Calculated properties

compound; symmetry; case; theory; remark; result
4H-SiC; P63mc; Pt on Si's site, 4H polytype, charge +1, spin 1/2, on the hexagonal site of Si, about Cs symmetry, nucleus: Si with 4 C at 1.87 to 1.88 Å, 3.14 Å from the atom with the most spin, mean of 2 alike; HSE06; the isotropic part lacks core polarization; "isotropic hyperfine constant a(²⁹Si) -14.7 MHz; anisotropic HF interaction constant b for ²⁹Si (defined by A∥ = a + 2b) -1.56 MHz"
orthorhombic zirconium disilicide (ZrSi2); Cmcm; F bound to the Zr vacancy, F next to 1 Si, host Si displaced off the lattice sites, including the vacancy's formation, F taken from HF with release of H2, removed Zr referred to the pure element; r2SCAN+rVV10 on rescaled r2SCAN geometries; not checked against measurements; "solution energy E_sol excluding zero-point energy 4.28 eV; E_sol incl. r2SCAN ZPE 4.23 eV"
gaseous C2F5I; -; name: pentafluoroiodoethane; binary-encounter-Bethe (BEB) theory on G0W0 levels//ωB97X-D3(BJ); not checked against measurements; "electron-impact total ionization cross section (TICS) at 12 eV 0.381 Å²; electron-impact total ionization cross section (TICS) at 15 eV 1.39 Å²; electron-impact total ionization cross section (TICS) at 20 eV 3.41 Å²; electron-impact total ionization cross section (TICS) at 30 eV 7.35 Å²; electron-impact total ionization cross section (TICS) at 50 eV 11.3 Å²; electron-impact total ionization cross section (TICS) at 70 eV 12.7 Å²"
diffusion of the Ti self-interstitial along the coincidence interface of C54 TiSi2(001) with N-terminated wurtzite AlN(000-1); -; matched at 4:9 surface cells, rotated by 0.1°, AlN strained by 2.5% and 1.9%, with a the shortest axis and c the longest; RPBE; "the same calculation in r2SCAN missed its lab check; an idealized interface; the defect's lowest form includes an antisite, and might come apart"; energy change on moving the defect from bulk TiSi2 to the boundary (negative if energetically favourable) -2.97 eV
clean Pt(111); -; Cl atom (bonded to Si, and to Pt of the surface) of intact adsorbed SiMe3Cl, coverage 0.94 per nm²; r2SCAN ΔSCF on r2SCAN+rVV10 geometries; "its lab check passed, but had no case like this; at best metastable, as a reacted form is lower"; BE(Cl 2p3/2) relative to the Fermi edge with single-line experimental calibration 198.89 eV
amorphous HfO2 on amorphous InGa3Zn2O8; -; "Ga vacancy with added 2 H (charge +2; spin moment 1 μB; 2.3 Å into the amorphous InGa3Zn2O8 from the interface; nearest its centre are In at 1.5 Å, O at 1.7 Å and O at 1.9 Å) in a stack"; PBEsol on HSE06 geometries; "atoms' shifts narrowly missed their lab check; one small model of the interface; includes a wider rearrangement of the stack; an unsure alignment; atoms move off their sites; the passivant doesn't stay bonded at the defect"; "defect-induced O 1s BE shift without final-state effects (one atom 2.9 Å from the defect center, higher signed value of the 2 site types there) 0.07 eV; change in initial-state O 1s binding energy caused by the defect at one atom 3.3 Å from its centre 0.13 eV; change in initial-state O 1s binding energy caused by the defect at one atom 3.6 Å from its centre 2.85 eV; change in initial-state O 1s binding energy caused by the defect at one atom 3.7 Å from its centre 0.25 eV; change in initial-state Zn 2p binding energy caused by the defect at one atom 4.0 Å from its centre 0.18 eV; change in initial-state Ga 2p binding energy caused by the defect at one atom 4.2 Å from its centre -0.10 eV"
SiF4 on fluorinated bixbyite In2O3(111) (3.4 bridging F/nm²); -; coverage 0.56 per nm², intact; HSE06-D3//r2SCAN+rVV10; "not checked against measurements; a bond of the surface opens"; E_ads (negative for stable adsorption) -1.05 eV
cubic copper (Cu); Fm-3m; bismuth impurity atom on the (100) facet, unreconstructed, with the step along [011], on the vicinal (9 -1 1) surface with terraces 11.4 Å wide, one Bi per 7.6 Å of step, with Bi in place of a top-layer Cu atom in the terrace's middle; PBEsol; converged only to about 0.04 eV; work-function shift Δφ with respect to the clean surface -0.10 eV
a shorted capacitor of wurtzite AlN (0001) between Ru(0001) electrodes; -; 8 cation planes thick, hcp Ru strained to fit the film, abrupt single-domain model, with 2/3 N added for each outermost cation at its top interface, polarized away from the top interface; PBEsol on r2SCAN+rVV10 geometries; "not checked against measurements; sensitive to the k-mesh in the reference capacitor"; ΔΦ_Bn (top interface, vs. stoichiometric interface) -1.14 eV
bare Rh(111); -; "band of the bend of CH bonded to two C and Ru (the 2nd highest in wavenumber of 6 such; one mode per cell) at the reacting site after the step RuCp2 → Ru(C5H5)* + C5H5*, 1.0 nm² cell"; r2SCAN+rVV10; "such values missed their lab check in r2SCAN+rVV10; the product may have lower forms"; "harmonic frequency 1272 1/cm; ω_harm (D in place of H) 999 1/cm"
monolayer GaSe-type AlSe on a polar monolayer of CuInP2Se6; -; √3×√3 on 1×1 cells, rotated by 30°, the polar layer strained to fit, as the polar layer's dipole switches from away from GaSe-type AlSe to toward it; rev-vdW-DF2; "not checked against measurements; sensitive to the choice of valence shells"; energy change per unit area -0.78 meV Å⁻²
surface obtained from clean α-MoO3(010) by exchanging 5.4 O/nm² for 2 Cl apiece; -; 1.29 nm² cell; RPBE//r2SCAN+rVV10; "a rebuilt layer, which a real surface needn't reach; the slab may be too thin"; vacuum potential energy step change from the unmodified surface, relative to the deep-slab potential -1.09 eV